Computed values

compound & system & functional & remark & result \\
\hline
Ge(111), with one H on each top Ge atom & N atom (in C6H18HfN3; bonded to 2 C and Hf; one of 3 alike) of the adsorbed product of the step Ge-H* + Hf(NMe2)4 → Ge-Hf(NMe2)3* + HNMe2, coverage 0.80 per nm² & HSE06 ΔSCF on r²SCAN+rVV10 geometries & its lab check passed, but had no case like this; the product may have lower forms & N 1s core-level binding energy (CLBE, from the surface's pre-adsorption vacuum level, aligned to one measured peak) 403.03 eV \\
amorphous Ga-Zn oxide (Ga:Zn = 2:1) & O atom (bonded to 2 Ga and 1 Zn; 2.05 Å from the defect) at an O vacancy (charge +2; the missing O was bonded to 2 Ga and 1 Zn; nearest metals Ga at 1.8 Å, Zn at 2.3 Å, Ga at 2.4 Å, Ga at 3.1 Å and Ga at 3.1 Å) & HSE06 on r²SCAN geometries & such values missed their lab check; a learned potential made the glass & ¹⁷O QCC (C_Q) 5.71 MHz \\
hydroxylated α-Al2O3(0001) surface with 15.3 bridging OH groups per nm² & band of the Al-O stretch of OH bonded to two Al (one mode per cell) at the reacting site after the step O-H* + SiMe3Cl → O-SiMe3* + HCl, computational cell 1.4 nm² in area & DFT-PBEsol & not checked against measurements; the product may have lower forms; less sure, as it couples to atoms that were held & out-of-plane IR intensity per cell 3.1 km/mol \\
o-Hf0.5Zr0.5O2(100) on a-SiO2 & Zr atom (bonded to 1 H at 2.02 Å and 6 O at 2.15 to 2.33 Å; bonded to the added H; 1.5 Å into the orthorhombic Hf0.5Zr0.5O2 from the interface) at an O vacancy with added H (charge 0; spin moment 1 μB; 0.7 Å into the orthorhombic Hf0.5Zr0.5O2 from the interface) in a stack & r²SCAN ΔSCF on HSE06 geometries & atoms' shifts narrowly missed their lab check; one small model of the interface; the alloy is an ordered stand-in; the mean of any spin-split line & ΔBE (Zr 3d, same atom, with defect minus without) -1.37 eV \\
amorphous In-Ga-Zn-O (In:Ga:Zn = 10:1:1) & O atom (bonded to 2 In and 1 Ga at 1.84 to 2.15 Å), defect-free, melt-quenched sample 7 & LAK on r²SCAN geometries & such values missed their lab check; a learned potential made the glass & ¹⁷O QCC (C_Q) 4.66 MHz \\
(2×2)-O/Ru(0001) (0.25 ML, hcp hollow) & P atom (bonded to 3 Cl, and to Ru of the surface) of intact adsorbed PCl3, surface coverage 0.99 nm⁻² & r²SCAN ΔSCF on r²SCAN+rVV10 geometries & not checked against measurements; at best metastable, as a reacted form is lower & E_B(P 2p3/2) + Φ(adsorbate-free surface) − E_B(P 2p3/2 of P bonded to 3 Cl in gas-phase PCl3) -2.52 eV; initial-state P 2p3/2 binding energy shift (vs. P bound to 3 Cl in gaseous PCl3, work function of the adsorbate-free surface added) 0.70 eV; final-state (FS) term of the P 2p3/2 CLS (ref. P bound to 3 Cl in PCl3 gas, adsorbate-free surface WF added) -3.22 eV \\
pristine (010) facet of β-phase Ga2O3 & etch step SOCl2(g) → Cl (on 2 Ga) + SOCl (on 1 Ga and 1 O) (SOCl2 breaking its S-Cl bond), simulation box with 1.37 nm² in-plane area & r²SCAN+rVV10 & the surface is metastable, as it has a lower form & chlorine–sulfur separation in the transition state for the bond that breaks 2.44 Å \\
initially clean Nb(110) after adsorption of 26.1 O atoms per nm² & reaction H2O(g) → O(surface) + H2(g), periodic surface cell, 0.92 nm² in area & r²SCAN+rVV10 & this method missed its lab check; a rebuilt layer, which a real surface needn't reach & coverage-averaged reaction energy, 0 → this coverage -2.20 eV \\
isolated Ir adatom at the B-type step (triangular microfacet) on Mg(0001) & - & RPBE & the same calculation in r2SCAN+rVV10 missed its lab check on metal adatoms; the adatom is metastable, as it's lower once it enters or rearranges the surface & E_ads at the step foot (vs. free atom, negative = bound) -6.031 eV \\
(0001) surface of β-Si3N4 covered with NH2 (6.0 nm⁻²) and NH (6.0 nm⁻²) & reaction N-SiHCl2* + NH2 → N-SiCl2* + NH3 (hydrogen abstraction by a radical; following N-H* + SiHCl3 → N-SiHCl2* + HCl; the grafted Si is bonded to one NH of the surface), simulation box cross-sectional area: 1.50 nm2 & RPBE//r²SCAN+rVV10 & not checked against measurements; no other adsorption site was searched & E_ads before reaction (negative = bound) -0.02 eV \\
F⁻ attack on a Si(OSiH3)F2-OSiH3 cluster representing SiO2 with Si–O bond rupture in aqueous medium & microsolvated by 6 extra waters, 1 mol/L etchant, associative route & r²SCAN-D4/SMD//B3LYP-D4 & this method missed its lab check & Gibbs free energy barrier at 25 °C (largest rise from the reactants or any preceding minimum) 37.2 kJ mol⁻¹; log10 of the pseudo-first-order Eyring rate constant per bond in s⁻¹ at 25 °C and 1 mol/L etchant 6.3 \\
α-cristobalite SiO2(101) slab bearing 4.9 single silanols (≡Si-OH) per square nanometer of surface & band of the Si-O stretch of OH bonded to Hf and Si (mixed with the torsion of OH bonded to Si; 2 modes per cell) at the reacting site before the step Hf-O-H* + SiCl4 → Hf-O-SiCl3* + HCl (earlier: HfCl4 binds at O-H and loses Cl as HCl, then H2O replaces the grafted group's Cl with OH, releasing HCl (three times)), computational cell 1.6 nm² in area & rev-vdW-DF2 & not checked against measurements & out-of-plane IR intensity per cell 29 km/mol \\